Calculated properties

Task: estimate the r²SCAN result for Co5NiIn2 (I4/mmm).
Answer: DOS within ~0.4 eV of EF 0.827 states/eV per atom, spin polarization near EF -58.17 % and max. atomic spin moment ms 1.782 μ_B